β-Si3N4(0001) functionalized with NH2 at 6.0/nm² and NH at 6.0/nm², band of the symmetric N-H stretch of NH2 bonded to Si (one mode per cell) at the reacting site before the step N-MoF5* + N2H4 → N-MoF4(NHNH2)* + HF (earlier: MoF6 binds at N-H and loses F as HF; one surface proton had also moved), 1.5 nm² cell by r²SCAN+rVV10 (remark: such values missed their lab check in r2SCAN+rVV10) → harmonic frequency 3504 1/cm, Morse-estimated fundamental ν01 3347 1/cm, harmonic frequency ω of the deuterated analog (D for H) 2534 1/cm
amorphous HfO2 with 6.7 OH per nm², reaction Hf(NMe2)4 → HfC8H24N4(H)* (in which the surface's O-H bond parts, with what it took from the surface in brackets; Hf(NMe2)4 = tetrakis(dimethylamido)hafnium) at a full inhibitor layer of methoxytrimethylsilane (bound by SiMe3(OMe) + H* → SiC3H9* + CH4O; 2.5 per nm²), less one molecule per cell,, 1.19 nm² cell by rev-vdW-DF2//r²SCAN+rVV10 (remark: not checked against measurements; one patch of a glass that a learned potential made) → final-state energy with products adsorbed, relative to reactants at infinite separation -1.10 eV
zircon-type HfSiO4, vacancy on the Hf sublattice, charge -1, spin 1/2, about C1 symmetry, nucleus: Si with 4 O at 1.63 Å, 3.45 Å from the atom with the most spin by PBEsol on HSE06 geometries (remark: this charge is never the stable one; the isotropic part lacks core polarization) → ²⁹Si Fermi contact term 1.48 MHz, ²⁹Si dipolar hyperfine coupling T (A∥ = a_iso + 2T) -0.27 MHz
a-In-Ga-O (cation ratio In:Ga = 1:2), Ga atom (bonded to 4 O; to 5 O without the defect; 2.31 Å from the defect) at an O vacancy holding two H (charge 0; as two H on metals; the missing O was bonded to 4 Ga; nearest metals Ga at 1.6 Å, Ga at 2.1 Å, Ga at 2.3 Å, Ga at 2.3 Å and Ga at 3.2 Å) by LAK on r²SCAN geometries (remark: such values missed their lab check; a learned potential made the glass) → gallium-71 quadrupolar coupling C_Q 17.5 MHz
Pca21-phase Hf0.5Zr0.5O2 doped with 6.25% Ga and 6.25% Sc (cation-site basis) and containing 3.12% compensating O vacancies (O-site basis), stress-free, one quasi-random Hf14Zr14Ga2Sc2O62 cell, single domain, axis 1 the long one and 3 along the polarization as counted from fluorite by LDA (remark: not checked against measurements; a more distorted form of the stress-free polar phase is lower) → elastic stiffness coefficient c44 (Voigt notation) 68 GPa, elastic stiffness coefficient c55 (Voigt notation) 66 GPa, elastic stiffness coefficient c66 (Voigt notation) 97 GPa
the reaction SiF3I* → SiF2I* + F* on Si-terminated MnP-type RhSi(011) (axes b < a < c) by optB88-vdW//rev-vdW-DF2 (remark: the same calculation in rev-vdW-DF2 missed its lab check; further bonds break past the saddle) → activation energy from the adsorbed reactant 0.67 eV, energy of the activated complex relative to the reactant in the gas phase 0.15 eV
OH-terminated amorphous Al2O3 (7.2 OH nm⁻²), reaction Hf(OiPr)4 → Hf(OiPr)3* + OiPr* (Hf(OiPr)4 = tetraisopropoxohafnium), 2.22 nm² cell by r²SCAN+rVV10 (remark: not checked against measurements; one patch of a glass that a learned potential made; other bonds change too; the slab has a lower form) → final-state energy with products adsorbed, relative to reactants at infinite separation -2.99 eV
Pca21-phase ZrO2 doped with 3.12% La and 3.12% Ga (cation-site basis) and containing 1.56% compensating O vacancies (O-site basis), stress-free, one quasi-random Zr30LaGaO63 cell by r²SCAN+rVV10 → density 6.037 g/cm³, effective polar phonon frequency 300 1/cm
missing O atom near the interface of amorphous HfO2 with amorphous In2O3, 6.5 Å into the amorphous In2O3 from interface 1, total charge 0, reaction: the O vacancy + H2 → 2 H on its cations by HISS (remark: one path at one site in one model; an end point may not be fully relaxed; the path dips below its end; not checked against measurements) → final-state energy, EFS, with the bare neutral site and H2 in the gas phase as the energy zero 0.23 eV
isolated neutral La–Lu diatomic system, lowest electronic state found, relative to the separate atoms by scalar-relativistic ωB97M-V (remark: not checked against measurements) → interaction potential at an internuclear distance of 0.4 Å 8492.2 eV, interaction potential at an internuclear distance of 0.45 Å 5840.7 eV, interaction potential at an internuclear distance of 0.5 Å 4153.1 eV, interaction potential at an internuclear distance of 0.6 Å 2251.6 eV, interaction potential at an internuclear distance of 0.7 Å 1276.2 eV, interaction potential at an internuclear distance of 0.8 Å 753.7 eV
amorphous MoO3 surface bearing 4.1 OH groups per square nanometer, a model of the native oxide on Mo metal, reaction O-H* + RuO4 → O* and (RuO4·H)*, 1.46 nm² cell by r²SCAN+rVV10 (remark: one patch of a glass that a learned potential made) → Bader atomic charge of the H atom taking part in the reaction, at the transition state 0.66 e
OH-terminated amorphous SiO2 (4.1 OH nm⁻²), MoO2Br2 adsorbed, 1.45 nm² cell by transition-state theory on optB88-vdW//r²SCAN+rVV10 (remark: not checked against measurements; one patch of a glass that a learned potential made; the slab has a lower form) → activation energy of non-dissociative desorption at 250 °C (Arrhenius) 0.96 eV, lg(k_des/s⁻¹), molecular desorption, T = 150 °C 6.4, lg(k_des/s⁻¹), molecular desorption, T = 250 °C 8.6, lg(k_des/s⁻¹), molecular desorption, T = 350 °C 10.0, lg(k_des/s⁻¹), molecular desorption, T = 450 °C 11.1
bare Ir(111), surface Ir atom (bonded to 9 Ir, and to F of the adsorbate; 0.1 Å above the adsorbate-free surface's top heavy atom) beside adsorbed atomic F, coverage 0.98 per nm² by RPBE ΔSCF on r²SCAN+rVV10 geometries (remark: its lab check passed, but had no case like this) → Ir 4f7/2 BE (vs. EF, one-point calibration to experiment) 60.93 eV, XPS chemical shift of Ir 4f7/2 from the substrate component 0.12 eV
In-Ga-Zn oxide (amorphous, 2:1:3 metal atomic ratio), O vacancy (charge +1; the missing O was bonded to 2 In and 2 Zn; nearest metals Zn at 2.0 Å, In at 2.1 Å, In at 2.4 Å, Zn at 2.8 Å and In at 3.4 Å) by r2SCAN (remark: not checked against measurements; a learned potential made the glass; it may ionize in a larger cell; this form is never the stable one in HSE06) → rms EPR linewidth ΔB_rms (whole pattern, In, Ga and H hyperfine structure) 394.5 mT, overall ESR hyperfine broadening from In, Ga and H nuclei (standard deviation σ, single dominant nucleus excluded) 28.3 mT, spin participation ratio (as a fraction of a cell of about 160 atoms) 0.057
free-standing (111) slab of polar orthorhombic (Pca21) Hf0.5Zr0.5O2 with 5 cation layers, polar axis c, Hf and Zr in alternate planes, with 1 × (NH2⁻ added on the positive face and H⁺ added on the negative face) per 45 Å² cell by r²SCAN+rVV10 (remark: not checked against measurements) → cation layer 1 effective coordination number (layers numbered from the +P face) 6.0, cation layer 2 effective coordination number (layers numbered from the +P face) 6.7, cation layer 3 effective coordination number (layers numbered from the +P face) 6.8, cation layer 4 effective coordination number (layers numbered from the +P face) 6.8, cation layer 5 effective coordination number (layers numbered from the +P face) 5.9
Al on Ni's site in amorphous Ni55W45, mean over sites by RPBE on r²SCAN geometries (remark: the same calculation in r2SCAN missed its lab check; a learned potential made the glass; only 1 site gave a value; sites were chosen for an easy hop of the host's atom) → vacancy-hop activation energy relative to Ni self-diffusion (migration barrier difference minus binding energy) -0.36 eV
the reaction MoO(OH)Cl2* → MoOCl2* + OH* on Si-terminated hexagonal MoSi2(10-11) by harmonic transition-state theory on r²SCAN+rVV10//rev-vdW-DF2 (remark: the same calculation in rev-vdW-DF2 missed its lab check on barriers) → log10 of the rate constant of the forward reaction in s⁻¹ at 200 °C 7.1, log10 of the rate constant of the forward reaction in s⁻¹ at 300 °C 8.1, log10 of the rate constant of the forward reaction in s⁻¹ at 400 °C 8.8, log10 of the backward rate constant in site⁻¹ s⁻¹ at 300 °C and unit coverages 0.8
vacancy-compensated Sr-doped Pca2₁ ZrO2, Sr on 3.12% of cation sites and vacancies on 1.56% of O sites, (001) film at -3% biaxial strain, one quasi-random Zr31SrO63 cell, single domain, axis 1 the long one and 3 along the polarization as counted from fluorite by PBEsol (remark: not checked against measurements) → elastic stiffness coefficient c44 (Voigt notation) 83 GPa, elastic stiffness coefficient c55 (Voigt notation) 90 GPa, elastic stiffness coefficient c66 (Voigt notation) 130 GPa
orthorhombic Hf0.5Zr0.5O2 capacitor with TiN(111) electrodes and an excess of 5.6 oxygen atoms per nm², O atom (bonded to 3 Ti at 2.21 to 2.28 Å and 2 Zr at 2.23 to 2.24 Å; 2.5 Å from the defect's centre; 1.4 Å outside the electrode's outer plane that the polarization points away from) at an O vacancy (3.8 Å into the orthorhombic Hf0.5Zr0.5O2 from the electrode's outer plane that the polarization points away from) in a stack by PBEsol ΔSCF on r²SCAN geometries (remark: atoms' shifts narrowly missed their lab check; one small model of the interface; the oxide has a head-to-head domain wall) → change in the same atom's O 1s binding energy on introducing the defect 0.30 eV, contribution of initial-state effects to the oxygen 1s XPS shift compared with the same atom without the defect 0.31 eV, final-state relaxation contribution to the O 1s BE shift vs. the same atom with no defect -0.01 eV
gaseous TaF5(py), name: pentafluoro(pyridine)tantalum by ωB97M-V without VV10//ωB97X-D3(BJ) → net dipole moment 7.42 D
gaseous GeH2F, name: fluorogermyl radical by binary-encounter-Bethe (BEB) theory on Hartree-Fock orbitals with an ωB97M-V threshold (remark: not checked against measurements) → total ionisation cross section σ_ion for 70 eV electrons 4.80 Å², total ionisation cross section σ_ion for 100 eV electrons 4.71 Å², total ionisation cross section σ_ion for 200 eV electrons 3.81 Å², total ionisation cross section σ_ion for 500 eV electrons 2.29 Å², total ionisation cross section σ_ion for 1000 eV electrons 1.40 Å²
HfF4(100) slab, reaction Hf* + F* + CH3COOH(g) → Hf(CH3COO)* + HF(g) at a top Hf atom (originally bonded to 6 F), 1.52 nm² cell by r²SCAN+rVV10 (remark: not checked against measurements) → reaction energy of the ligand's uptake -0.82 eV
H-terminated Si(100)-(2×1), one H per dimer atom, etch step H(g) → H (on its neighbour Si), with the surface's Si-Si parted (the first reaction of H• near the Si-Si dimer bond of (*O)(*Si)(*SiH)SiH; O inserted in one of its back bonds), 1.18 nm² cell by r²SCAN+rVV10 (remark: not checked against measurements) → reaction energy relative to the separated reactants -0.96 eV
a-In-Zn-O (cation ratio In:Zn = 1:1), In atom (bonded to 5 O; 3.09 Å from the defect) at an O vacancy holding one H (charge +1; as H on metal; the missing O was bonded to 1 In and 3 Zn; nearest metals Zn at 1.9 Å, Zn at 2.0 Å, Zn at 2.1 Å, Zn at 2.7 Å and In at 3.0 Å) by r2SCAN (remark: such values missed their lab check, which had only other elements; a learned potential made the glass; includes a lasting rearrangement of the glass; the sign means little, as η is near 1) → ¹¹⁵In quadrupolar coupling constant C_Q 204 MHz, quadrupolar asymmetry parameter ηQ 0.93
aqueous CH4S, singlet; ligand, in any protonation state: methanethiolate by B3LYP-D4/C-PCM with no outer waters → d(S–H) of the most positively charged hydrogen 1.349 Å, zero-point energy 119.5 kJ/mol
isomerization of the cyclic adsorbate cyclo[CCH(O)CHCHCH]* to ring-opened CCHCHCHCHO* on Rh(211) by rev-vdW-DF2 (remark: this method missed its lab check) → activation energy from the adsorbed reactant 0.81 eV
gas-phase cleavage of the parent ion NbOCl3⁺ into the fragment ion NbOCl2⁺ and atomic Cl by ωB97M-V//ωB97X-D3(BJ) (remark: not checked against measurements) → dissociation energy (T = 0 K) 1.49 eV
third intermediate in the aqueous cleavage of the Si-O bond of SiF3-OSi(CH3)3 (a cluster model of a silylated oxide or low-k film) by acid hydrolysis with H3O⁺, 3 further explicit waters, etchant at 1 mol/L, associative path; at this point: adduct by B3LYP-D4/C-PCM (remark: a structure keeps a stray imaginary mode) → Si–O(leaving group) distance 1.851 Å
Al (Fm-3m, cubic), cleavage fracture on a (111) plane decorated with Y_Al substitutional defects, 3.63 Y per nm² or 1 per 4 primitive cells of the plane, neutral cell, cut between atomic planes 2.30 Å apart by RPBE on rescaled r²SCAN geometries (remark: not checked against measurements) → change in rigid work of separation per Y atom relative to the pure crystal -0.03 eV, ideal cleavage strength (rigid separation, estimated at the opening where the r2SCAN stress peaks) 10.6 GPa, relative shift of the maximum traction from the pure-crystal value, estimated at the opening of maximum traction in r2SCAN -1.6 %
MeOH adsorbed on fluorinated rutile SnO2(110), with 4.7 terminal F and 4.7 bridging F per nm², coverage 0.78 per nm², intact by ωB97M-V//r²SCAN+rVV10 (remark: not checked against measurements; depends on the slab's thickness) → adsorption energy (negative if bound) -0.84 eV
an isolated pair of neutral As and Kr atoms, lowest electronic state found, relative to the separate atoms by scalar-relativistic ωB97M-V (remark: not checked against measurements) → interaction potential at an internuclear distance of 2.2 Å 2.332 eV, interaction potential at an internuclear distance of 2.4 Å 1.687 eV, interaction potential at an internuclear distance of 2.6 Å 1.078 eV, interaction potential at an internuclear distance of 2.8 Å 0.578 eV, interaction potential at an internuclear distance of 3 Å 0.297 eV, interaction potential at an internuclear distance of 3.25 Å 0.117 eV
CH2(a) → CH(a) + H(a) on the Mo(110) facet by harmonic transition-state theory on rev-vdW-DF2 (remark: this method missed its lab check on barriers) → log10 of the rate constant of the forward reaction in s⁻¹ at 200 °C 11.3, log10 of the rate constant of the forward reaction in s⁻¹ at 300 °C 11.5, log10 of the rate constant of the forward reaction in s⁻¹ at 400 °C 11.6, log10 of the backward rate constant in site⁻¹ s⁻¹ at 300 °C and unit coverages 4.9